{"formula": "amorphous oxide of In and Ga in the atomic ratio 2:1", "case": "O atom (bonded to 3 In; 3.00 Å from the defect) at an O vacancy (charge +2; the missing O was bonded to 2 In and 1 Ga; nearest metals Ga at 1.8 Å, In at 2.5 Å, In at 2.6 Å, In at 2.9 Å and In at 3.4 Å)", "xc": "LAK on r2SCAN geometries", "remark": "such values missed their lab check; a learned potential made the glass; includes a lasting rearrangement of the glass", "C_Q(¹⁷O) [MHz]": 3.57}
{"formula": "wurtzite AlN(0001) film sandwiched between two Ag(110) electrodes under short-circuit boundary conditions", "case": "8-cation-layer monodomain film, abrupt interfaces, face-centered cubic silver strained to match, polarization pointing from the first layer to the last", "xc": "r2SCAN+rVV10", "remark": "not checked against measurements; the electrode is strained by up to 7.0%; an electrode reconstructed", "out-of-plane polar offset Δz(cation–anion) at cation plane 7 [Å]": 0.57, "out-of-plane polar offset Δz(cation–anion) at cation plane 8 [Å]": 0.60}
{"formula": "gas-phase reaction ZnH2 + H2O → ZnH(OH) + H2", "xc": "transition-state theory on ωB97M(2)//PBE0-D3(BJ)", "remark": "not checked against measurements; the barrier from the reactants' complex may be much higher", "lg(k′/s⁻¹) at 200 °C and 100 Pa coreactant partial pressure, pseudo-first-order": -3.7, "lg(k′/s⁻¹) at 300 °C and 100 Pa coreactant partial pressure, pseudo-first-order": -2.3, "lg(k′/s⁻¹) at 400 °C and 100 Pa coreactant partial pressure, pseudo-first-order": -1.3}
{"formula": "gas-phase SiH4 activation by MoCl4 through oxidative addition to yield MoH(SiH3)Cl4", "xc": "ωB97X-D3(BJ)", "remark": "a species has a lower, rearranged form", "d(Si–H) of the broken bond in the product [Å]": 2.12, "MBO(Si···H) for the cleaved bond in the product": 0.10, "length of the new molybdenum–silicon bond in the reaction product [Å]": 2.53, "Mayer's bond order for the new molybdenum-silicon bond in the reaction product": 0.83, "length of the new molybdenum–hydrogen bond in the reaction product [Å]": 1.63, "Mayer's bond order for the new molybdenum-hydrogen bond in the reaction product": 0.81}
{"formula": "beta-silicon nitride", "sg": "P6_3/m", "case": "substitutional C on the N site paired with substitutional Al on the Si site, 0 charge state, on the 3-fold coordinated N site (N–Si = 1.73 Å)", "xc": "DFT-r2SCAN", "Bader charge of one N atom 2.9 Å from the defect center [e]": -2.32, "Bader charge of one N atom 3.1 Å from the defect center [e]": -2.31, "Bader charge of one Si atom 3.4 Å from the defect center [e]": 3.09, "avg. Bader charge (2 Si sites, 3.5 Å from defect center) [e]": 3.05, "Bader charge of one N atom 3.5 Å from the defect center [e]": -2.31, "avg. Bader charge (2 Si sites, 3.6 Å from defect center) [e]": 3.09}
{"formula": "Cd-doped InAs (F-43m, 6.6×10²⁰ cm⁻³, 3.7% of In sites substituted)", "case": "periodic impurity array (q = 0), undoped r2SCAN+rVV10 latt. params., w/o SOC", "xc": "TASK on r2SCAN geometries", "remark": "not checked against measurements", "VBM shift upon doping, with host-core alignment [eV]": 0.092, "unfolded spectral weight of the valence band maximum [%]": 96, "cadmium character of the valence band edge [%]": 2.7, "ΔE_C on doping (host-core aligned) [eV]": 0.078, "conduction-band-edge spectral weight after doping [%]": 98, "Cd-projected weight of the conduction-band edge [%]": 1.2}
{"formula": "vitreous Si4O5N2", "case": "one CO molecule", "xc": "rev-vdW-DF2 on r2SCAN+rVV10 geometries", "remark": "not checked against measurements; a learned potential made the glass; for the intact gas, which may also react with the glass", "median activation energy of permeability for 5 model cells (peak of the lowest-barrier path across the glass, gas-phase reference) [eV]": 1.60}
{"formula": "wurtzite-type AlN with yttrium substituted on 16.7% of the cation sites", "case": "(0001)-oriented film at +1% epitaxial strain, biaxial, one Al40Y8N48 special quasirandom structure, uniform switching through the hexagonal layered (h-BN-type) phase", "xc": "DFT-r2SCAN", "remark": "the same calculation in r2SCAN+rVV10 missed its lab check; real films switch at far lower fields", "intrinsic switching field from the maximum slope of the energy path, forward [MV/cm]": 29.5, "E_c (intrinsic, max. path slope, backward) [MV/cm]": 29.2}
{"formula": "pair of neutral K and Se atoms in vacuum", "case": "lowest electronic state found, classical scattering, repulsive part of the potential, K projectile on a stationary Se target, lab-frame energy", "xc": "scalar-relativistic r2SCAN", "remark": "not checked against measurements", "−(1/N)(dE/dx)_n at E = 150 eV [eV Å²]": 266, "−(1/N)(dE/dx)_n at E = 449 eV [eV Å²]": 468, "−(1/N)(dE/dx)_n at E = 1495 eV [eV Å²]": 753, "−(1/N)(dE/dx)_n at E = 4485 eV [eV Å²]": 1100}
{"formula": "InGaZnO4 (IGZO)", "sg": "P2/m", "case": "O monovacancy, ordered cation arrangement, at the O site with 3 In and 1 Zn nearest neighbours, mean distance 2.12 Å, net magnetization 0 μB in charge state +2 and 1 μB in charge state +1, metastable structure in charge state +2", "xc": "r2SCAN + one-dimensional multiphonon theory with HSE06 coupling", "remark": "one charge is never the lowest (negative U); such values missed their lab check badly, and real capture can be far faster", "σ_p (direct multiphonon, 300 K, q = +1) [cm²]": 2.7e-22}
{"formula": "an N vacancy near the interface of Si3N4 on the polar faces of GaN", "case": "3.7 Å into the amorphous Si3N4 from interface 1, the Ga face, (0001), of GaN against Si3N4, at a site bonded to 3 Si", "xc": "DFT-HSE06", "remark": "one site in one model; shallow levels aren't counted; the defect moves or rebonds away from this site; includes a wider rearrangement of the stack", "most stable defect charge state with the Fermi energy at the valence-band maximum of GaN [e]": 1, "stable charge q at the GaN conduction-band edge Fermi level position [e]": -1}
{"formula": "thermal ALD of NiSi2 on Si-terminated NiSi2(111) from NiCp(NO), then SiH3Cl", "case": "doses: 10 Pa for 2 s then 100 Pa for 10 s, with 5 s purges", "xc": "a mean-field microkinetic model on optB88-vdW//rev-vdW-DF2 (worse than guessing on published processes)", "remark": "this model missed its lab check; growth from the precursor alone may be false; the model has no sink for the precursor's carbon, so any that stays limits growth; some by-products' volatility is assumed; saturation is unsure, as dense layers rebuild the surface; no growth of NiSi2, with solid SiO2 favoured; that may be false, as this functional puts deposition too far uphill; not yet steady", "net growth per cycle (GPC) of Ni at 200 °C [atoms/nm²]": 0.00, "net growth per cycle (GPC) of Si at 200 °C [atoms/nm²]": 0.00}
{"formula": "Pt (platinum)", "case": "Li substitutional", "xc": "DFT-PBEsol", "remark": "this method missed its lab check", "defect relaxation volume [Å^3]": -3.7, "slope of the defect formation energy versus biaxial strain in the (111) plane (tensile positive) [meV/%]": 52, "dE_f/dε (uniaxial stress ∥ [100], tensile ε > 0) [meV/%]": 12}
{"formula": "an isolated pair of neutral Ar and Hf atoms", "case": "lowest electronic state found, spin-unrestricted", "xc": "scalar-relativistic ωB97M-V", "remark": "unlike r2SCAN's", "net number of unpaired electrons at 1.5 Å": 2}
{"formula": "bare Ru(0001)", "case": "reaction CF3COOH → O2CCF3* + H*, 1.01 nm² cell, gas at 10 Pa", "xc": "transition-state theory on rev-vdW-DF2//r2SCAN+rVV10", "remark": "this method missed its lab check on sticking probabilities; assumes that the H is carried off", "log10(r_net / s⁻¹) per site at 150 °C, competing reactions neglected": 4.4, "log10(r_net / s⁻¹) per site at 250 °C, competing reactions neglected": 4.3, "log10(r_net / s⁻¹) per site at 350 °C, competing reactions neglected": 4.3, "log10(r_net / s⁻¹) per site at 450 °C, competing reactions neglected": 4.2}
{"formula": "HF attack on Si(OH)3-H with Si–H cleavage in water", "case": "3 additional explicit H₂O, etchant at 1 mol L⁻¹, alternative pathway (associative) rather than the lowest found", "xc": "ωB97M-V/SMD//B3LYP-D4", "remark": "this method missed its lab check", "Δ‡G at 25 °C (greatest increase from the reactants or any preceding local minimum) [kJ/mol]": 76.5}
{"formula": "the gas-phase dissociation MoH2F4 → MoHF4 + H", "xc": "B2GP-PLYP-D3(BJ)//ωB97X-D3(BJ)", "remark": "not checked against measurements", "dissociation energy at 0 K [eV]": 1.50}
{"formula": "Mo (bcc) sigma-5 (310)[001] symmetric tilt boundary containing S", "case": "1 solute atom per 0.78 nm²", "xc": "RPBE", "remark": "the same calculation in r2SCAN missed its lab check", "lowest segregation energy, referenced to a substitutional site in bulk Mo (negative values favour segregation) [eV]": -2.01}
{"formula": "gas-phase dissociative ionization e⁻ + PH2(iPr) → PH(iPr) + H⁺ + 2 e⁻", "xc": "ωB97M-V//ωB97X-D3(BJ)", "remark": "not checked against measurements", "thermodynamic threshold energy at 0 K [eV]": 16.91}
{"formula": "atomic Cl adsorbed on chlorinated monoclinic HfO2(-111), with 2.3 terminal Cl and 6.9 bridging Cl per nm²", "case": "coverage 0.76 per nm²", "xc": "r2SCAN+rVV10", "deformation energy of the substrate [eV]": 0.08, "E_int between the deformed adsorbate and surface [eV]": -0.64, "adsorption energy contribution from nonlocal vdW correlation [eV]": -0.13, "zero-point energy change upon adsorption (ΔZPE) [eV]": 0.02, "highest adsorbate harmonic frequency [cm^-1]": 147}
{"formula": "the gas-phase reaction H2O + SiH(OSiH3)3 → H2 + Si(OH)(OSiH3)3", "case": "second reactant: a molecular model of a hydride; surface modeled: silica", "xc": "ωB97M-V//ωB97X-D3(BJ)", "remark": "not checked against measurements", "298 K activation enthalpy for the singlet channel measured from the separated-reactant asymptote [kJ/mol]": 131.6}
{"formula": "amorphous SiO2 with 4.1 OH per nm²", "case": "reaction O-H* + HfCpCl3 → O-Hf(C5H5)Cl2* + HCl (HfCpCl3 = trichloro(cyclopentadienyl)hafnium) at a full inhibitor layer of bis(dimethylamino)dimethylsilane (bound by SiMe2(NMe2)2 + H* → SiC4H12N* + C2H7N; 2.1 per nm²), less one molecule per cell,, 1.45 nm² cell, gas at 10 Pa", "xc": "transition-state theory on HSE06-D3(BJ)//r2SCAN+rVV10", "remark": "not checked against measurements; one patch of a glass that a learned potential made; the reference layer relaxed to a lower form; the slab has a lower form; with estimated vibrations", "Arrhenius activation energy for reaction from the adsorbed state (250 °C) [eV]": 0.60, "decadic logarithm of the rate coefficient in s⁻¹ for reaction out of the adsorbed state at 250 °C": 6.8, "common logarithm of the rate coefficient for the reverse process (per second) at 250 °C": 8.2, "k_B T² d ln k_des/dT for the gaseous product at 250 °C [eV]": 0.25, "log10 k_des (k_des in s⁻¹) for the gaseous product at 250 °C": 12.1, "decadic logarithm of the reaction probability per incident molecule at 250 °C": -3.9}
{"formula": "pair of neutral Sb and Hf atoms in vacuum", "case": "lowest electronic state found, relative to the separated-atom limit", "xc": "scalar-relativistic r2SCAN", "remark": "not checked against measurements", "interaction energy ΔE_int at 0.4 Å [eV]": 8100.9, "interaction energy ΔE_int at 0.45 Å [eV]": 5572.2, "interaction energy ΔE_int at 0.5 Å [eV]": 3949.7, "interaction energy ΔE_int at 0.6 Å [eV]": 2141.6, "interaction energy ΔE_int at 0.7 Å [eV]": 1224.4, "interaction energy ΔE_int at 0.8 Å [eV]": 720.4}
{"formula": "H adlayer on the Si-terminated t-WSi2(112) surface", "case": "supercell area of 1.24 nm²", "xc": "RPBE//rev-vdW-DF2", "remark": "not checked against measurements", "mean energy of formation per adsorbate from H2(g) at 0.8 per nm² [eV]": -0.52, "mean energy of formation per adsorbate from H2(g) at 2.4 per nm² [eV]": -0.49, "mean energy of formation per adsorbate from H2(g) at 4.8 per nm² [eV]": -0.40, "mean energy of formation per adsorbate from H2(g) at 7.2 per nm² [eV]": -0.35, "mean energy of formation per adsorbate from H2(g) at 9.6 per nm² [eV]": -0.33, "mean energy of formation per adsorbate from H2(g) at 12.1 per nm² [eV]": -0.19}